optB88-vdW//r²SCAN+rVV10 gives butylphosphonic acid adsorbed on a-SiO2 slab with 4.1 surface OH per nm² (1.45 nm² supercell) (remark: not checked against measurements; one patch of a glass that a learned potential made; the slab has a lower form) a molecular adsorption energy (negative if bound) of -1.73 eV.